Within HISS, the (110) surface of Mg2STe [I-42d] (10.7 Å film) is found to have a theoretical minimum direct band gap of 3.768 eV.